Formula; System; Method; Remark; Zn 2p3/2 CLS relative to the substrate component [eV]
hydroxylated wurtzite ZnO(0001) (5.6 bridging OH/nm²); "surface Zn atom (bonded to 3 O, and to O of the adsorbate; 1.2 Å below the adsorbate-free surface's top heavy atom) beside reacted H2O2 (split into HO2 (on Zn) and H (on O)), θ = 0.92 nm⁻²"; HSE06 ΔSCF on r2SCAN+rVV10 geometries; "the slab has an unscreened polarization field; the slab's own field lowers the top's lines by roughly 0.2 eV against the substrate's; other products may be lower"; 0.17